Simulation summary

crystal	symmetry	system	theory	remark	result
charge-compensated Gd-doped tetragonal ZrO2 (P42/nmc) with Gd on 6.25% of cation sites and vacancies on 1.56% of O sites	-	lattice-matched to the polar phase's (001) plane under -2% biaxial strain, own minimum-energy orientation, cation disorder from a single Zr30Gd2O63 SQS	r2SCAN+rVV10	-	effective coordination number of Gd 7.8; average bond length of Gd 2.331 angstrom; effective coordination number of Zr 6.9; average bond length of Zr 2.151 angstrom; effective coordination number of O 3.5; average bond length of O 2.160 angstrom
gaseous Mo(EtCp)(NO)⁻	-	quartet, anion of: (ethylcyclopentadienyl)(nitrosyl)molybdenum	ωB97X-D3(BJ)	-	shortest centre–ligand Mo–C bond distance 2.420 angstrom; maximum Mo–C distance (central atom to ligand) 2.474 angstrom; Mo-N internuclear distance 1.749 angstrom; EtCp-Mo-N angle 145 degrees
the reaction Ru(CH2CHCHCH2)(PhEt)(g) + 11/3 O3(g) → Ru(s) + PhEt(g) + 4 CO2(g) + 3 H2O(g)	-	PhEt: ethylbenzene	ωB97M(2) with measured sublimation enthalpies	the same calculation in ωB97M-V missed its lab check	heat of reaction at 298 K (ΔH) -31.56 eV
the aqueous conversion of [ZrBr(OH)3(H2O)2] (distorted octahedral, singlet) to [ZrBr(OH)3(H2O)3] (pentagonal bipyramidal, singlet)	-	balanced by liquid water	ωB97M-V/SMD//B3LYP-D4 with no outer waters	not checked against measurements	change in standard Gibbs free energy at 25 °C 38.4 kJ/mol
silicon (001) (clean, 2x1 reconstruction)	-	band of the symmetric stretch of H bonded to two Si (one mode per cell) at the reacting site after the step Si2H6(g) → Si2H5* + H* (at the two atoms of one dimer (bare Si and bare Si)), cell area 2.4 nm²	r2SCAN+rVV10	the product may have lower forms	assigned motion's contribution to the vibrational band 71 %
isolated Mg⁰–Tc⁰ atom pair	-	lowest-energy state found, with respect to the isolated atoms	scalar-relativistic Hartree-Fock	not checked against measurements	potential energy of interaction with the atoms 1.1 Å apart 66.21 eV; potential energy of interaction with the atoms 1.2 Å apart 44.19 eV; potential energy of interaction with the atoms 1.3 Å apart 30.22 eV; potential energy of interaction with the atoms 1.4 Å apart 21.01 eV; potential energy of interaction with the atoms 1.5 Å apart 14.71 eV; potential energy of interaction with the atoms 1.6 Å apart 10.56 eV
aqueous-phase conversion of [MoO2F2(OH)]⁻ to [MoO3F2(H2O)]²⁻ that consumes H2O and liberates H⁺	-	-	ωB97M-V/SMD//B3LYP-D4 with no outer waters and a literature proton hydration energy	this method missed its lab check; the method's mean absolute error on like measurements is 4.1 log units	pK_a at 25 °C 10.9; standard-state reaction Gibbs free energy (25 °C) 62.4 kJ/mol
NaTl-type lithium aluminide	-	single-crystalline, (111) top surface, in-plane current with I ⟂ [10-1], specularity parameter p = 0 at all surfaces	r2SCAN + a Boltzmann size-effect model	not checked against measurements; its bulk resistivity comes from a calculation that missed its lab check	electrical resistivity at T = 295 K for a square cross-section interconnect line with 5 nm width 126 micro-ohm cm; electrical resistivity at T = 295 K for a square cross-section interconnect line with 10 nm width 82.9 micro-ohm cm; electrical resistivity at T = 295 K for a square cross-section interconnect line with 20 nm width 60.5 micro-ohm cm
gas-phase dissociation SbEtCl2 → SbEtCl + Cl	-	-	ωB97M-V//ωB97X-D3(BJ)	not checked against measurements	bond strength (BDE, 0 K) 3.47 eV
Cu(hfac)2 adsorbed on Cu(111)	-	hfac: hexafluoroacetylacetonate	rev-vdW-DF2	-	shortest Cu(adsorbate)–Cu(surface) bond length 2.41 angstrom; nearest-neighbour O_ads–Cu_surf distance 2.12 angstrom; largest Cu-O bond length inside the adsorbate 2.23 angstrom; largest O-C bond length inside the adsorbate 1.28 angstrom; maximum C-C bond length within the adsorbate 1.55 angstrom; largest C-F bond length inside the adsorbate 1.36 angstrom
the second intermediate in the aqueous cleavage of the Si-Ge bond of Si(GeH3)2F-GeH3 (a cluster model of SiGe) by F⁻	-	3 further explicit waters, etchant at 1 mol/L, associative path; at this point: with the bond broken and a new group on the center	ωB97M-V/SMD//B3LYP-D4	-	IAO net charge q(Si) of the central atom 1.20 e; leaving Ge atom charge (IAO) -0.39 e
gas-phase DEA reaction SiOI + e⁻ → SiO⁻ + I	-	-	PBE0-D3(BJ)//ωB97X-D3(BJ)	not checked against measurements	reaction threshold energy from thermochemistry at 0 K 0.57 eV
GdScO3 with the perovskite structure	-	space group 62 (Pnma), zero-stress equilibrium geometry	r2SCAN+rVV10	not checked against measurements	average Gd bond length 2.358 angstrom; minimum bond length around Gd 2.245 angstrom; effective coordination number of Gd 6; Δr_max(Gd) from the ideal site 0.37 angstrom; average Sc bond length 2.094 angstrom; minimum bond length around Sc 2.078 angstrom
4H-SiC	P63mc	Te on C's site, on the 2a site with 4 Si neighbours at a mean 1.89 Å	hybrid DFT (HSE06)	this charge state isn't settled	d_min(Te–Si), q = 0 2.36 angstrom; Te displacement from the ideal lattice site, charge state 0 0.05 angstrom
wurtzite GaN	P63mc	Al on Ga's site next to interstitial F, charge +1, atom: Al with 1 F at 1.79 Å and 3 N at 1.85 to 1.87 Å, part of the defect	DFT (r2SCAN)	-	QTAIM atomic charge of Al in the ground state 2.43 e
isolated P⁰–Rh⁰ atom pair	-	energies in the center-of-mass system, collision at zero impact parameter, lowest state found	scalar-relativistic MP2	not checked against measurements	r_min(E = 10 eV) 1.384 angstrom; r_min(E = 30 eV) 1.220 angstrom; r_min(E = 100 eV) 0.994 angstrom; r_min(E = 300 eV) 0.777 angstrom; r_min(E = 1000 eV) 0.538 angstrom; r_min(E = 3000 eV) 0.367 angstrom
germanium-I	-	point defect Ti_Ge, most stable geometry for each charge state	hybrid DFT (HSE06)	-	ε(0/-1) − E_VBM at ΔV/V = -1.5% (hydrostatic) 0.381 eV; ε(0/-1) − E_VBM at ΔV/V = +1.5% (hydrostatic) 0.346 eV; thermodynamic transition level 0/-1 above the valence band edge for -2% biaxial strain on (001), in the most stable defect orientation 0.236 eV; thermodynamic transition level 0/-1 above the valence band edge for +2% biaxial strain on (001), in the most stable defect orientation 0.116 eV; (0/-1) charge transition level above the VBM at -1% strain under uniaxial stress along [110], most favorable defect orientation 0.290 eV; (0/-1) charge transition level above the VBM at +1% strain under uniaxial stress along [110], most favorable defect orientation 0.306 eV
ruthenium monosilicide (RuSi)	Pm-3m	free-standing (100) slab, 0.73 nm thick,, 5 atomic planes, top and bottom surfaces terminated by silicon	RPBE on rescaled r2SCAN geometries	-	max. site magnetic moment 0.13 μ_B; minimum local magnetic moment (negative if antiparallel to the largest) 0.00 μ_B; sum of local magnetic moments per 5-atom cell 0.44 μ_B
isolated Rb⁰–Ta⁰ atom pair	-	lowest electronic state found, classical scattering, repulsive part of the potential, vs. center-of-mass energy	scalar-relativistic ωB97M-V	not checked against measurements	σ_MT(E = 100 eV) 5.15 Å²; σ_MT(E = 300 eV) 3.25 Å²; σ_MT(E = 1000 eV) 1.81 Å²; σ_MT(E = 3000 eV) 1.00 Å²
gas-phase dissociative ionization e⁻ + n-C4F9 → n-C3F7 + CF2⁺ + 2 e⁻	-	parent molecule: nonafluorobutyl radical	ωB97M-V//ωB97X-D3(BJ)	not checked against measurements	reaction threshold energy from thermochemistry at 0 K 13.54 eV
beta-silicon nitride	P63/m	point defect N_i, charge 0, spin 1/2, about Cs symmetry, nucleus: N with 1 N at 1.31 Å and 2 Si at 1.68 to 1.83 Å, part of the defect and with the most spin	r2SCAN on HSE06 geometries	-	e²Qq/h (¹⁴N) -3.70 MHz; Voronoi atomic spin population ρ 0.453 electrons
SiH3SiH2SiH2/δ-Ni2Si(100) (Ni-terminated, axes b < a < c)	-	-	rev-vdW-DF2	an adsorbate has partly split	net Bader charge of the adsorbate 0.34 e; adsorbate-induced work function change, one adsorbate per 1.05 nm² -0.05 eV; highest harmonic wavenumber of the adsorbate 2137 cm-1
the reaction SiH3OH* → SiH2OH* + H* on Mo(321)	-	-	r2SCAN+rVV10//rev-vdW-DF2	the same calculation in rev-vdW-DF2 missed its lab check; it probably has a faster way to split	E_TS − E_IS, with the adsorbed reactant as initial state 0.08 eV; TS energy vs. gas-phase reactant -2.66 eV
fcc Rh(111)–fcc Rh(111) contact with a bcc Ta(110) interlayer 2 monolayers thick	-	films in order from the bottom, supercell of 11/9/11 surface cells, strained ≤ 0.4% to match, close-packed rows of each film at 5° then 5° to those of the film below, no misorientation between the two leads	RPBE	the same calculation in r2SCAN missed its lab check; an idealized interface	work of adhesion between the Ta and the upper Rh 4.86 J m-2
amorphous Ta2O5 with 4.7 OH per nm²	-	bis(ethylcyclopentadienyl)ruthenium adsorbed on a full inhibitor layer of trimethoxy(propyl)silane (bound by Si(nPr)(OMe)3 + H* → SiC5H13O2* + CH4O; 1.6 per nm²), 1.27 nm² cell	r2SCAN+rVV10	one patch of a glass that a learned potential made; the slab has a lower form	d(C_ads–H_surf), shortest 2.45 angstrom; precursor Ru height above the top non-hydrogen atom of the undisturbed layer -0.3 angstrom; Bader charge of the adsorbate 0.02 e
gaseous RhBr	-	name: rhodium monobromide	r2SCAN-D4//ωB97X-D3(BJ)	not checked against measurements	vertical EA 1.61 eV; AEA 1.68 eV; VDE of the anion 1.69 eV
Ni2Al3	P-3m1	one C atom captured by the Ni monovacancy	PBEsol on rescaled r2SCAN geometries	not checked against measurements	log₁₀(N_vac/N_host) for a trapped C fraction of 0.5 at T = 100 °C -14.6; log₁₀(N_vac/N_host) for a trapped C fraction of 0.5 at T = 400 °C -8.3; log₁₀(N_vac/N_host) for a trapped C fraction of 0.5 at T = 800 °C -5.4
Hf2Ni3Si4	Cmce	r2SCAN structure, axes a < c < b	r2SCAN+SOC + Boltzmann transport with a constant mean free path	the same calculation in r2SCAN missed its lab check; a component's sign depends on the scattering that is assumed; so anisotropic that a polycrystal's value can lie far from the mean	ordinary Hall coefficient R_0 at 295 K in a weak field parallel to a (negative for electron-like carriers) 8.44 ×10⁻¹⁰ m³/C; normal Hall coefficient at 295 K (low field along b, negative for n-type conduction) 2.13 ×10⁻¹⁰ m³/C; normal Hall coefficient at 295 K in a weak magnetic field parallel to c (negative for n-type conduction) -1.40 ×10⁻¹⁰ m³/C; orientation-averaged normal Hall coefficient at 295 K (low field, negative for n-type conduction) 3.06 ×10⁻¹⁰ m³/C
gaseous GeMe3Br⁺	-	doublet, cation of: bromotrimethylgermane	ωB97X-D3(BJ)	-	shortest centre–ligand Ge–C bond distance 1.917 angstrom; maximum Ge–C distance (central atom to ligand) 2.270 angstrom; Ge-Br internuclear distance 2.242 angstrom; minimum Br-Ge-C angle 95 degrees; widest Br–Ge–C angle 114 degrees; smallest C–Ge–C bond angle 101 degrees
a-In-Zn-O (cation ratio In:Zn = 5:1)	-	In atom (bonded to 6 O at 2.12 to 2.53 Å), sample 1, generated by quenching, no defect introduced	r2SCAN with semicore states	such values missed their lab check, which had only other elements; a learned potential made the glass	C_Q (e²qQ/h) of ¹¹⁵In 287 MHz
bare CoSi2(111), ending in a Si-Co-Si trilayer	-	surface Co atom (bonded to 7 Si, and to Cl of the adsorbate; 0.5 Å below the adsorbate-free surface's top heavy atom) beside reacted HfCl4 (split into Cl3Hf (on Co and Si) and Cl (on Co and Si)), coverage 0.91 per nm²	PBEsol ΔSCF on r2SCAN+rVV10 geometries	its lab check passed, but had no case like this; its calibration, in a metal, may not carry over; other products may be lower	Co 2p3/2 XPS peak position on a Fermi-referenced binding-energy scale calibrated with one measured line 778.34 eV
Al(C2H5)3 + HCl → Al(C2H5)2Cl + C2H6 protolysis transition state in the gas phase	-	S = 0 pathway	ωB97X-D3(BJ)	-	r_H–C (forming bond) 1.72 angstrom; Mayer bond order of the forming H-C bond 0.15